1. wurtzite AlN in P63mc, Mg–S defect pair (MgAl–SN), charge +1, spin 1/2, about Cs symmetry, nucleus: Al with 4 N at 1.87 to 1.90 Å, 4.63 Å from the atom with the most spin, mean of 2 alike: r²SCAN on HSE06 geometries quadrupole coupling constant CQ(²⁷Al) -2.36 MHz, N↑ − N↓ in the atom's Voronoi cell 0.003 electrons
2. sapphire (Al2O3), Ca–N defect pair (CaAl–NO), charge +1, spin 1/2, about C1 symmetry, nucleus: Al with 4 O at 1.75 to 2.13 Å and 1 N at 1.88 Å, 1.88 Å from the atom with the most spin: DD-PBE0 on HSE06 geometries (remark: this charge is never the stable one) quadrupole coupling constant CQ(²⁷Al) 8.87 MHz, N↑ − N↓ in the atom's Voronoi cell -0.003 electrons